{"formula": "Ca2Ru2O7", "sg": "I41/amd", "case": "sulfur on the oxygen site (next to 4 Ca), 1 in 28", "xc": "r2SCAN", "remark": "doubtful", "substitution energy [eV]": 3.74}
{"formula": "digallium pentatelluride", "sg": "I4/m", "case": "aluminum on the gallium site, 1 in 16", "xc": "r2SCAN", "substitution energy [eV]": -0.35}